{"formula": "Ga₂CuLiO₄", "sg": "Pc, #7", "xc": "r2SCANh", "volume per atom [Å^3/atom]": 11.2}